Calculated properties

r2SCAN run on In2Ir4BaGe4 [I-42m] finished: elastic constant C11 = 250 GPa, elastic constant C12 = 63.2 GPa, elastic constant C13 = 100 GPa, elastic constant C33 = 245 GPa, elastic constant C44 = 97.0 GPa, elastic constant C66 = 70.8 GPa